r2SCAN predicts that Mg2HgZnSe4 (P-4m2) has a crystallographic density D<sub>x</sub> of 5.006 g/cm3, a mean distance to the closest neighbouring atom of 2.548 Å, a lattice parameter along the a axis of 4.197 Å, a unit cell dimension c of 11.87 Å and an average distance from the Se site to its 4 nearest neighbors of 2.572 Å.

HSE06 gives YLuNb<sub>2</sub>O<sub>8</sub> (C2) a crystallographic density D<sub>x</sub> of 6.631 g/cm3, a mean distance to the closest neighbouring atom of 1.940 Å, a lattice parameter along the a axis of 7.011 Å, a cell parameter along the b axis of 10.92 Å, a unit cell dimension c of 5.055 Å and a β (conventional cell) of 131.6 deg.